{"formula": "CoNiSi4 (11-20) surface", "sg": "R-3m, #166", "case": "5.7 Å film", "xc": "DFT (PBEsol)", "mean distance to the nearest neighbour [Å]": 2.288, "distance between the film's outermost nuclei [Å]": 3.820, "shortest distance between two atoms [Å]": 2.270}